formula, symmetry, system, method, remark, result
Ag2CdI4, I-42m, -2.4% biaxial strain in the (100) plane, HISS, -, lowest optical phonon at the zone centre (negative if imaginary) 29.08 cm⁻¹
CuAuSn8, C222, -, DFT-r2SCAN, -, lowest optical phonon at the zone centre (negative if imaginary) 35.64 cm⁻¹
BaCaZn2Sn2, P-3m1, -, DFT-HSE06, -, bulk modulus 40 GPa
GeSbSe3, R-3, -, rVV10, -, volume 27.7 Å³/atom
AgHg2GaTe4, I-42m, -, PET-OMAD-S+D3(BJ) (machine-learned potential), -, lowest optical phonon at the zone centre (negative if imaginary) 16.56 cm⁻¹
silver hexathiohypodiphosphate, Imm2, -, DFT-PBEsol, -, lowest optical phonon at the zone centre (negative if imaginary) 44.03 cm⁻¹
Ta2MoCN2, Ama2, -, DFT (LDA), doubtful: it includes the strain energy of another functional's geometry, formation energy -1.08 eV/atom
Ba2Zn2SiPb, P-6m2, -, DFT-r2SCAN, -, lowest optical phonon at the zone centre (negative if imaginary) 45.65 cm⁻¹
V3Ni2, I4/mmm, uniaxially strained by -1% along [001], PET-OMat-S (machine-learned potential), without LO-TO splitting, highest zone-center phonon 308 cm-1
ZrCrAu8, P4/m, lattice parameters set to ZrTiAu8 values, PBEsol+SOC, -, magnetic moment 0.34 μB/atom
barium sulphite, P2_1/m, -, DFT-HSE06, -, calculated band gap 5.90 eV
Sr2LuFeO6, Fm-3m, -, DFT-HSE06, not the ground state, density 6.622 g/cm³; mean distance to the nearest neighbour 2.062 Å; lattice constant a 7.956 Å; mean distance from the Lu site to its 6 nearest neighbours 2.143 Å
HfTi5Mo2Ga4, C2/m, (001)-plane biaxial strain: +0.8%, DFT-HSE06, -, volume 16.2 Å³/atom
Cu3VS3Se, R3m, -, DFT-HSE06, -, calculated smallest direct gap 2.307 eV
TiNbAl4, F-43m, lattice parameters set to LuNbAl4 values, DFT-HSE06, -, lowest optical phonon at the zone centre (negative if imaginary) 91.39 cm⁻¹
Ca3Ru2Au, P4/mmm, -, DFT-PBEsol, -, calculated band gap 0.00 eV